Crystal, Space group, Case, Functional, Surface formation energy [J/m²]
CsRbSc2O4(110) slab, "P4mm, tetragonal", -, r2SCAN+rVV10, 1.03
CaSi(BO3)2(01-18) slab, "R-3, rhombohedral", -, DFT-r2SCAN, 0.94
SrCu2Al, R-3m, (10-17) surface, DFT-r2SCAN, 1.02
KGaTe2(301) slab, "I4/mcm, tetragonal", -, DFT-r2SCAN, 0.25